crystal; space group; case; theory; work function [eV]
HfTaNb; I4mm; (100) surface, 5.0 Å film; r²SCAN+SOC; 3.53